According to revPBE, ordered Ba0.5Ca0.5NbO3 (space group P4/mmm) (-3% biaxial strain in the (001) plane) (remark: doubtful) has an average DOS within approximately ±0.2 eV of the Fermi level of 0.250 states/eV per atom.
At the PBEsol level, Mg4VN4 (space group P-43m) (+2.4% biaxial strain in the (001) plane) shows an average DOS within approximately ±0.2 eV of the Fermi level of 0.330 states/eV per atom, a spin polarization P close to the Fermi level of 99.76 %, a largest atomic spin magnetic moment of 1.001 μ_B, a total energy per atom referenced to zero strain of 11.39 meV/atom and a mean in-plane normal stress in the tension-positive convention of 6.219 GPa.
According to PBEsol, CsFe2SiAs (space group I4mm) has an average DOS within approximately ±0.2 eV of the Fermi level of 0.842 states/eV per atom, a spin polarization P close to the Fermi level of -67.12 % and a largest atomic spin magnetic moment of 1.338 μ_B.
At the PBEsol level, GaP (space group P6_3/mmc) shows an average DOS within approximately ±0.2 eV of the Fermi level of 0.363 states/eV per atom, an average vF of 7.579 10⁵ m/s and an energy relative to wurtzite of 378.3 meV/atom.